Calculated properties

* the aqueous oxidation of the Ge-Ge bond of GeH3-GeH3 (a cluster model of germanium) by H2SO5, 3 further explicit waters, etchant at 1 mol/L, its parts already together, one-step oxidation: ωB97M-V/C-PCM//B3LYP-D4 (remark: this method missed its lab check; probably too high, as this functional overestimates saddles with a long O-O bond) Gibbs energy of the transition state relative to the separated reactants (2 Ge-O bonds form, Ge-Ge breaks, O-O breaks and 2 H transfers, 25 °C) 167.3 kJ/mol
* aqueous oxidation of the Ge-H bond of Ge(GeH3)3-H (a cluster model of germanium) by peracetic acid with HF, extra explicit H2O: 3, etchant: 1 M and preassociated, oxidation: single-step: ωB97M-V/C-PCM//B3LYP-D4 (remark: this method missed its lab check; probably too high, as this functional overestimates saddles with a long O-O bond) Gibbs energy of the transition state relative to the separated reactants (Ge-O forms, H-O forms, Ge-H breaks and O-O breaks, 25 °C) 136.6 kJ/mol